ωB97M-V/SMD//B3LYP-D4 gives the aqueous cleavage of the Si-H bond of Si(OSiH3)3-H (a cluster model of silicon's native oxide) by water (helped by ethylenediamine) (associative attack at 1 molar etchant, with 3 more water molecules included explicitly) (remark: this method missed its lab check) an electronic energy of TS1 (Si–O bond formation and H transfer) relative to the separated reactants of -18.0 kJ/mol and an electronic energy of the second transition state relative to the separated reactants (Si-H breaks and 2 H transfers) of 5.8 kJ/mol.